First-principles data

We ran LAK on interstitial H in a stack of monoclinic HfO2(010) between TiN(001) electrodes with 7.5 more O per nm² (8.4 Å from the electrode's outer plane at interface 1, in the monoclinic HfO2, 9.4×10¹³ per cm²) (remark: one site in one model; only one void was searched; not checked against measurements) and found that its formation energy at the electrode's Fermi level (against H2 molecules) is 1.06 eV.